NbW3Pt2Al6 in R3m by BLYP (remark: doubtful: it includes the strain energy of another functional's geometry) → E_mix (ref. W2PtAl3 and Nb2PtAl3, both R-3m) -17.74 meV atom⁻¹